In the lab, Mg2P2O7 (P21/c) shows a refractive index of 1.602. r2SCAN, of the electrons alone, at long wavelengths gives beta-dimagnesium diphosphate (C2/m) a birefringence of 0.033 and an optical refractive index of 1.625. r2SCAN+rVV10 gives Cs4ZrTe3Se (Pnma) a ρ_calc of 4.22 g/cm³, a formation energy with respect to competing phases of -10 meV atom⁻¹ and an E_coh per atom of 3.51 eV/atom. r2SCAN+rVV10 gives HgZnSiTe4 (I-4) a theoretical energy band gap of 1.01 eV. r2SCAN meta-GGA predicts that Cu2ZnGeSe4 (I-4) has a CBM effective mass of 0.08 m0. DFT (PBEsol) gives PaRhPd2 (P4/mmm) a volume of 16.6 Å^3/atom. r2SCAN meta-GGA gives PdCu3Be2 (P4/mmm) a ρ(300 K) of 6.6 μΩ-cm. r2SCAN meta-GGA gives K2InSb2 (Pnma) (temperature: 300, carriers: electrons, doping: 19) a high-frequency dielectric constant used as input to AMSET of 7.7. Experiment gives Co2VSn (Fm-3m) a saturation moment per atom of 0.302 μB (L2_1 Heusler). r2SCAN meta-GGA predicts that Co2VSn (Fm-3m) has a max. atomic moment of 1.20 Bohr magnetons, a saturation magnetisation μ_0M_s of 0.66 T, a magnitude of the spin polarisation P at the Fermi energy of 100 % and an energy of the lowest non-ferromagnetic order relative to the ferromagnetic state of 82 meV per magnetic atom. r2SCAN+rVV10 predicts that Tl3MoH5TeO9 (P1) has a net magnetic moment μ of 0.00 μB/atom. PBEsol, harmonic gives DyPtGe (Pnma) a PBEsol ⟨F⟩ of Ge of 141 N/m. Measurements on TeO2 (phase not stated) find a refractive index of 2.26 (at 633 nm, circularly polarised light). Measurements on TeO2 (tellurite, Pbca) find a size of the birefringence of 0.35 (single crystal, at 671 nm). r2SCAN, of the electrons alone gives TeO2 (P21/c) a birefringence of 0.341 and an optical refractive index of 2.189. HSE06 hybrid DFT predicts that RbHTe (P63mc) has a theoretical energy band gap of 3.31 eV. r2SCAN meta-GGA gives TiNbS4 (P2/m) a formation energy of -1.33 eV/atom. r2SCAN meta-GGA predicts that BaAlSi3 (I4mm) has a ρ_calc of 3.85 g/cm³, a formation energy with respect to competing phases of 150 meV atom⁻¹, an E_coh per atom of 4.10 eV/atom and a total DOS at the Fermi energy of 0.29 per eV per atom. HSE06 with spin-orbit coupling predicts that tetradymite-type Bi2Te2Se (R-3m) has a HSE06 band gap including spin–orbit coupling of 0.30 eV, a signed inversion gap at the HSE06 level (positive if normal, negative if inverted) of -0.41 eV and a topological bandgap Eg,topo (HSE06) of 0.30 eV. r2SCAN meta-GGA gives padmaite (BiPdSe) a width of the energy window where the principal components of Re ε differ in sign of 0.00 eV, a metric chroma (C*) of 3, a color coordinate L* of 76, a color coordinate a* of 3, a CIELAB yellow-blue coordinate b* of -1 and a lowest principal plasma energy of 2.85 eV. r2SCAN, for one domain at 0 K predicts that KCaCoH6 (F-43m) has a magnitude of the longitudinal piezoelectric coefficient d33 along c of 0.0 pC/N. r2SCAN meta-GGA gives Ca3Tb2Si3O12 (Ia-3d) a formation energy of -3.43 eV/atom. linear response in PBEsol predicts that LiHfRh2 (Fm-3m) has a λep of 0.18. r2SCAN with spin-orbit coupling predicts that Lu2GeI2 (R-3m) has an E_inv (r2SCAN, negative for inverted bands) of 0.85 eV. r2SCAN+rVV10 gives Mg2RuH6 (R-3) a volume of 8.0 Å^3/atom. r2SCAN meta-GGA predicts that LaTiTaO6 (Pna21) has a ρ_calc of 6.80 g/cm³, a formation energy with respect to competing phases of -20 meV atom⁻¹ and an E_coh per atom of 7.21 eV/atom. r2SCAN with independent particles and HSE06's gap gives TiSnO4 (P2/c) (gap: HSE06, wavelength: 589, thickness: 500) an IPA optical dielectric constant of 4.70. r2SCAN+rVV10 predicts that LiAcSb2Se (P4/nmm) has a formation energy of -1.24 eV/atom.